DFT results

Compound, Symmetry, System, Method, Remark, Hf-177 isotropic HFCC [MHz], Dipolar ¹⁷⁷Hf hyperfine coupling constant T (A∥ = a_iso + 2T) [MHz]
HfO2, Pca21, "Ti on Hf's site, charge -1, spin 1/2, about C1 symmetry, nucleus: Hf with 7 O at 2.05 to 2.29 Å, 3.37 Å from the atom with the most spin", r2SCAN on HSE06 geometries, hardly checked against measurements for such a metal; the electron may be partly the host's own; the isotropic part lacks core polarization, 6.79, -0.20